Within HSE, W on Al's site in alpha-Al2O3 (R-3c) (net spin 0 μB at charge -3 and 1 μB at charge -4) (remark: one charge is never the lowest (negative U); an unsure charge correction; one vibration describes it poorly; a lower state was found; from an extrapolated curve; such values missed their lab check) is found to have a dimensionless Huang–Rhys coupling constant S for the defect relaxing in charge state -4 from its charge -3 geometry of 66.